Calculated properties

antiperovskite Ca3SnO (uniaxial strain ∥ [111]: -4.5%, transverse dimensions constant) was studied in CHGNet 0.3.0 (machine-learned potential), where its energy relative to the unstrained cell equals 13.87 meV/atom and its uniaxial stress, positive in tension equals -4.619 GPa. alpha-V2O5 ((100) plane strained biaxially by +3%, remaining dimensions unchanged) was studied in r2SCAN, where its energy relative to the unstrained cell equals 10.40 meV/atom and its mean in-plane stress, positive in tension equals 4.013 GPa. Within PET-OMat-S (machine-learned potential), F6 In1 Th1 Tl1 (space group P-6, no. 174) (under biaxial strain of -1.5% in the (0001) plane) is found to have an energy relative to the unstrained cell of 2.233 meV/atom and a mean in-plane stress, positive in tension of -1.360 GPa. Within Stillinger-Weber (force field), ordered CdS0.25Se0.25Te0.5 (space group R3m, no. 160) (under biaxial strain of +1% in the (0001) plane) is found to have an energy relative to the unstrained cell of 1.780 meV/atom and a mean in-plane stress, positive in tension of 0.943 GPa. ZrSe2 (space group R-3m) (+1.5% biaxial strain in the (0001) plane, other dimensions held) was studied in BEEF-vdW, where its energy relative to the unstrained cell equals 4.305 meV/atom and its mean in-plane stress, positive in tension equals 1.599 GPa. Within PET-OMat-S (machine-learned potential), rhombohedral KNbO3 (space group R3m) (+0.5% biaxial strain in the (10-10) plane) is found to have an energy relative to the unstrained cell of -0.122 meV/atom and a mean in-plane stress, positive in tension of -0.018 GPa. Ag2 B1 In1 S4 (space group I-4, no. 82) (under biaxial strain of +1% in the (001) plane) was studied in PBEsol, where its energy relative to the unstrained cell equals 0.848 meV/atom and its mean in-plane stress, positive in tension equals 0.687 GPa. ordered BaZr0.5Ti0.5N2 (space group P4mm, no. 99) ((001) plane strained biaxially by +2.4%, remaining dimensions unchanged) was studied in LDA, where its energy relative to the unstrained cell equals 17.76 meV/atom and its mean in-plane stress, positive in tension equals 6.905 GPa. Within optB86b-vdW, Cu2 O2 Sr1 (space group I41/amd, no. 141) (uniaxial strain ∥ [001]: +2%, transverse dimensions constant) is found to have an energy relative to the unstrained cell of 3.335 meV/atom and a uniaxial stress, positive in tension of 3.774 GPa. Within r2SCAN+D3(BJ)-ATM, Cd1 Ga4 P4 Se1 (space group R3m, no. 160) (+5.4% [1-100]/[11-20] shear strain) is found to have an energy relative to the unstrained cell of 9.905 meV/atom and a shear stress of 2.743 GPa. Ag2 Br3 Cl2 Cs3 (space group I4/mmm, no. 139) (+1% strain applied along the [110] axis) was studied in r2SCAN+SOC, where its energy relative to the unstrained cell equals 0.377 meV/atom and its uniaxial stress, positive in tension equals 0.318 GPa. Within MS-B86bl, SrSnO3 (space group Imma) (+2.25% shear strain between [001] and [100]) is found to have an energy relative to the unstrained cell of 1.264 meV/atom and a shear stress of 1.279 GPa. Within r2SCAN, Ba1 F1 La1 S2 (space group P4/nmm, no. 129) (under biaxial strain of -0.5% in the (100) plane) is found to have an energy relative to the unstrained cell of 0.413 meV/atom and a mean in-plane stress, positive in tension of -0.500 GPa. Within r2SCAN, Al4PAs3 (space group Pmm2) (-3% uniaxial strain along [001]) is found to have an energy relative to the unstrained cell of 5.091 meV/atom and a uniaxial stress, positive in tension of -2.348 GPa. Within r2SCAN+D3(BJ), 4H-SnS2 (-2.4% strain applied along the [11-20] axis) is found to have an energy relative to the unstrained cell of 5.599 meV/atom and a uniaxial stress, positive in tension of -3.271 GPa. 2H-WS2 (space group P63/mmc, no. 194) (under biaxial strain of -1% in the (0001) plane) was studied in vdW-DF3-opt1, where its energy relative to the unstrained cell equals 3.642 meV/atom and its mean in-plane stress, positive in tension equals -3.079 GPa. As2 Cd1 Sn1 (space group P-4m2, no. 115) ((001) plane strained biaxially by +2.4%, remaining dimensions unchanged) was studied in mBEEF, where its energy relative to the unstrained cell equals 10.25 meV/atom and its mean in-plane stress, positive in tension equals 2.562 GPa. Within PBEsol, SnPb4SeTe4 (space group C2/m) (+1% uniaxial strain along [001]) is found to have an energy relative to the unstrained cell of 0.416 meV/atom and a uniaxial stress, positive in tension of 0.421 GPa. Within MACE-MPA-0 (machine-learned potential), ZrRu2Sn (space group Fm-3m) (-0.5% biaxial strain in the (001) plane) is found to have an energy relative to the unstrained cell of 0.744 meV/atom and a mean in-plane stress, positive in tension of -1.411 GPa. Li1 Pt1 Sc1 Sn1 (space group F-43m, no. 216) (under biaxial strain of +3% in the (001) plane) was studied in LDA, where its energy relative to the unstrained cell equals 13.92 meV/atom and its mean in-plane stress, positive in tension equals 4.546 GPa. Cs1 F4 Tl1 Zn1 (space group I4mm, no. 107) (+2% strain applied along the [001] axis) was studied in PBEsol, where its energy relative to the unstrained cell equals 0.366 meV/atom and its uniaxial stress, positive in tension equals 0.620 GPa. ordered Hf0.5Zr0.5O2 (space group P-4m2, no. 115) (+4.5% [001]/[110] shear strain) was studied in PET-OMAD-S (machine-learned potential), where its energy relative to the unstrained cell equals 2.473 meV/atom and its shear stress equals 1.533 GPa. Within r2SCAN, In4 O8 Sn1 (space group C2/m, no. 12) (-0.8% strain applied along the [001] axis) is found to have an energy relative to the unstrained cell of 0.316 meV/atom and a uniaxial stress, positive in tension of -0.714 GPa. Within GAM, cubic Sr2Si (under biaxial strain of -0.8% in the (001) plane) is found to have an energy relative to the unstrained cell of 1.586 meV/atom and a mean in-plane stress, positive in tension of -0.605 GPa. Within PBEsol, zinc-blende SiC (+2.25% [110]/[001] shear strain) is found to have an energy relative to the unstrained cell of 3.982 meV/atom and a shear stress of 5.484 GPa. GaBAs2 (space group R3m) (+1% biaxial strain in the (10-10) plane) was studied in PET-OMat-S (machine-learned potential), where its energy relative to the unstrained cell equals 2.108 meV/atom and its mean in-plane stress, positive in tension equals 1.811 GPa. Within LDA, GaAl2N3 (space group P-3m1) (-1% uniaxial strain along [11-20]) is found to have an energy relative to the unstrained cell of 1.459 meV/atom and a uniaxial stress, positive in tension of -5.392 GPa. Within MACE-MPA-0 (machine-learned potential), full-Heusler MnCo2Si (under biaxial strain of +3% in the (110) plane) is found to have an energy relative to the unstrained cell of 22.31 meV/atom and a mean in-plane stress, positive in tension of 9.909 GPa. Cs1 Cu1 K4 O2 Se1 (space group P4/mmm, no. 123) (-1.5% strain applied along the [001] axis) was studied in PBEsol+D3, where its energy relative to the unstrained cell equals 1.256 meV/atom and its uniaxial stress, positive in tension equals -0.957 GPa. Within r2SCAN+D3(BJ), 1T-PtS2 (+1.5% [1-100]/[0001] shear strain) is found to have an energy relative to the unstrained cell of 0.345 meV/atom and a shear stress of 0.388 GPa. TiSiC2 (space group P-4m2) (+2.4% uniaxial strain along [100]) was studied in r2SCAN, where its energy relative to the unstrained cell equals 6.162 meV/atom and its uniaxial stress, positive in tension equals 6.931 GPa. Al3 As1 Sb2 (space group I-4m2, no. 119) (-1.5% strain applied along the [001] axis) was studied in r2SCAN+rVV10, where its energy relative to the unstrained cell equals 1.192 meV/atom and its uniaxial stress, positive in tension equals -0.921 GPa.